CCSD(T)//ωB97X-D3(BJ) predicts that the gas-phase ligand exchange ScCl3 + Al(C2H5)3 → Sc(C2H5)Cl2 + Al(C2H5)2Cl (remark: not checked against measurements) has a reaction enthalpy at 298 K of 21.5 kJ/mol. PW6B95-D3(BJ)//ωB97X-D3(BJ) gives the gas-phase ligand exchange AlCl3 + AlH(CH3)2 → AlHCl2 + Al(CH3)2Cl (remark: not checked against measurements) a reaction enthalpy at 298 K of -27.9 kJ/mol. PBE0-D3(BJ)//ωB97X-D3(BJ) gives the gas-phase ligand exchange MoF6 + Al(N(CH3)2)3 → Mo(N(CH3)2)F5 + Al(N(CH3)2)2F (remark: not checked against measurements) a reaction enthalpy at 298 K of -117.9 kJ/mol. ωB97M-V//PBE0-D3(BJ) gives the gas-phase reaction In(OMe)3 + NH3 → In(NH2)(OMe)2 + MeOH (remark: not checked against measurements) a reaction enthalpy at 298 K of 8.0 kJ/mol, a Gibbs energy of reaction at 298 K and 1 bar of 2 kJ/mol, a Gibbs energy of reaction at 500 K and 1 bar of -4 kJ/mol and a Gibbs energy of reaction at 700 K and 1 bar of -11 kJ/mol. ωB97M-V//PBE0-D3(BJ) predicts that the gas-phase reaction Mo(OEt)5 → Mo(OH)(OEt)4 + C2H4 (remark: not checked against measurements) has a reaction enthalpy at 298 K of 59.9 kJ/mol, a Gibbs energy of reaction at 298 K and 1 bar of 12 kJ/mol, a Gibbs energy of reaction at 500 K and 1 bar of -22 kJ/mol and a Gibbs energy of reaction at 700 K and 1 bar of -57 kJ/mol. CCSD(T)//PBE0-D3(BJ) gives the gas-phase reaction Al(C2H5)2(dmap) → Al(C2H5)(dmap) + C2H5 (dmap: 1-dimethylamino-2-propoxide) (remark: not checked against measurements) a reaction enthalpy at 298 K of 337.4 kJ/mol. ωB97M(2)//PBE0-D3(BJ) predicts that the gas-phase reaction Lu(OtBu)3 → Lu(OH)(OtBu)2 + Me2C=CH2 (remark: not checked against measurements) has a reaction enthalpy at 298 K of 69.7 kJ/mol. ωB97M-V//ωB97X-D3(BJ) gives the gas-phase reaction Ru(chd)(CO)2 + C6H5OH → RuH(OC6H5)(chd)(CO)2 (second reactant: a molecular model of a phenolic hydroxyl; surface modeled: an oxidised carbon mask, or a resist; chd: 1,3-cyclohexadiene) (remark: not checked against measurements) a reaction enthalpy at 298 K of -23.3 kJ/mol, a Gibbs energy of reaction at 100 °C and 1 bar of 42.5 kJ/mol, a Gibbs energy of reaction at 200 °C and 1 bar of 61.3 kJ/mol, a Gibbs energy of reaction at 300 °C and 1 bar of 79.9 kJ/mol and a Gibbs energy of reaction at 400 °C and 1 bar of 98.6 kJ/mol. PBE0-D3(BJ) predicts that the gas-phase reaction Sn(NEt2)4 + H2O → Sn(NEt2)3(OH) + HNEt2 (remark: not checked against measurements) has a reaction enthalpy at 298 K of -32.1 kJ/mol and a reaction entropy at 298 K and 1 bar of 53 J/(mol K). CCSD(T)//PBE0-D3(BJ) predicts that the gas-phase reaction SiHCl3 + H2O → SiHCl2(OH) + HCl has a reaction enthalpy at 298 K of -19.7 kJ/mol. r2SCAN-D4//PBE0-D3(BJ) predicts that the gas-phase reaction PH2(iPr) → PH + C3H8 (remark: not checked against measurements) has a reaction enthalpy at 298 K of 187.1 kJ/mol. ωB97M-V//PBE0-D3(BJ) predicts that the gas-phase reaction Ru(MeCp)(dmpd) + NH3 → Ru(MeCp)(NH2) + Hdmpd (dmpd: 2,4-dimethylpentadienyl) (remark: not checked against measurements) has a reaction enthalpy at 298 K of 211.1 kJ/mol, a Gibbs energy of reaction at 298 K and 1 bar of 190 kJ/mol, a Gibbs energy of reaction at 500 K and 1 bar of 176 kJ/mol and a Gibbs energy of reaction at 700 K and 1 bar of 163 kJ/mol. PW6B95-D3(BJ)//ωB97X-D3(BJ) gives the protonolysis reaction MoO2F2(g) + HCl(g) → MoO2ClF(g) + HF(g) (remark: the same calculation in ωB97M-V missed its lab check on transition metals' reaction enthalpies) a reaction enthalpy at 298 K of -2.0 kJ/mol. CCSD(T)//PBE0-D3(BJ) gives the gas-phase reaction SiCl2(CH3)2 → SiCl2(CH2)(CH3) + H (remark: not checked against measurements) a reaction enthalpy at 298 K of 427.1 kJ/mol. r2SCAN+rVV10//PBE0-D3(BJ) gives the gas-phase reaction MoOBr → MoBr + O (remark: not checked against measurements) a reaction enthalpy at 298 K of 611.2 kJ/mol. RPBE//PBE0-D3(BJ) predicts that the gas-phase reaction CHCF → CCF + H has a reaction enthalpy at 298 K of 517.8 kJ/mol. RPBE//PBE0-D3(BJ) gives the gas-phase reaction SiBr3N(CH3)2 → SiBr3NCH3 + CH3 a reaction enthalpy at 298 K of 302.4 kJ/mol. r2SCAN-D4//ωB97X-D3(BJ) predicts that the gas-phase protolysis MoH2Cp2 + CH3OH → MoH(CH3O)Cp2 + H2 (remark: the same calculation in ωB97M-V missed its lab check on transition metals' reaction enthalpies) has a reaction enthalpy at 298 K of 11.4 kJ/mol. PW6B95-D3(BJ)//ωB97X-D3(BJ) gives the gas-phase insertion MoH2Cp2 + SiH2 → MoH(SiH3)Cp2 (remark: the same calculation in ωB97M-V missed its lab check on transition metals' reaction enthalpies) a reaction enthalpy at 298 K of -276.7 kJ/mol. ωB97M-V//ωB97X-D3(BJ) predicts that the gas-phase reaction HfCpCl3 + cyclo[NHSiH2NHSiH2] → Hf(cyclo[NSiH2NHSiH2])CpCl2 + HCl (second reactant: a molecular model of a silazane ring of two Si; surface modeled: silicon nitride) (remark: not checked against measurements; a structure keeps a stray imaginary mode) has a reaction enthalpy at 298 K of 54.9 kJ/mol, a Gibbs energy of reaction at 100 °C and 1 bar of 66.2 kJ/mol, a Gibbs energy of reaction at 200 °C and 1 bar of 70.0 kJ/mol, a Gibbs energy of reaction at 300 °C and 1 bar of 73.8 kJ/mol and a Gibbs energy of reaction at 400 °C and 1 bar of 77.7 kJ/mol. ωB97M-V//ωB97X-D3(BJ) predicts that the gas-phase ligand exchange Zn(CH3)2 + Zn(C2H5)2 → Zn(C2H5)(CH3) + Zn(C2H5)(CH3) (remark: not checked against measurements) has a reaction enthalpy at 298 K of 0.2 kJ/mol, a Gibbs energy of reaction at 100 °C and 1 bar of -6.6 kJ/mol, a Gibbs energy of reaction at 200 °C and 1 bar of -8.4 kJ/mol, a Gibbs energy of reaction at 300 °C and 1 bar of -10.3 kJ/mol and a Gibbs energy of reaction at 400 °C and 1 bar of -12.1 kJ/mol. r2SCAN-D4//ωB97X-D3(BJ) predicts that the metathesis reaction TiF4 + Zn(C2H5)2 → Ti(C2H5)F3 + Zn(C2H5)F in the gas phase (remark: not checked against measurements) has a reaction enthalpy at 298 K of 68.8 kJ/mol. CCSD(T)//PBE0-D3(BJ) predicts that the gas-phase reaction Sb(OiPr)3 → SbH(OiPr)2 + Me2CO (remark: not checked against measurements) has a reaction enthalpy at 298 K of 111.7 kJ/mol. r2SCAN+rVV10//PBE0-D3(BJ) gives the gas-phase reaction Al(MeCp)Cl2 → AlCl2 + MeCp (remark: not checked against measurements) a reaction enthalpy at 298 K of 315.9 kJ/mol.